DFT (LDA) gives wurtzite AlN with Si on 6.25% of the cation sites and compensating vacancies on 2.08% of the cation sites ((0001) film at -1% biaxial strain, one quasi-random Al44Si3N48 cell, single domain) (remark: not checked against measurements) a piezoelectric coefficient e33 of 1.48 C m⁻², a piezoelectric coefficient e31 of -0.70 C m⁻², a piezoelectric coefficient e15 of -0.44 C m⁻² and an effective thin-film piezoelectric coefficient e31,f of -1.12 C m⁻².
PBEsol on HSE06 geometries predicts that the model's 20 Ga atoms bonded to six O in the β-Ga2O3 in a stack of amorphous SiO₂ on the (010) surface of β-Ga₂O₃ (remark: atoms' shifts narrowly missed their lab check; one small model of the interface) has a mean initial-state Ga 2p binding-energy shift (relative to the mean line inside the β-Ga2O3) of -0.19 eV, a lowest initial-state Ga 2p binding-energy shift (relative to the mean line inside the β-Ga2O3) of -0.94 eV and a highest initial-state Ga 2p binding-energy shift (relative to the mean line inside the β-Ga2O3) of 0.02 eV.